Task: estimate the PET-OMat-S (machine-learned potential) result for Sr3Fe2O4I2 (space group I4/mmm).
Answer: C11 118.5 GPa, C12 56.08 GPa, C13 0.22 GPa, C33 -0.75 GPa and C44 -0.10 GPa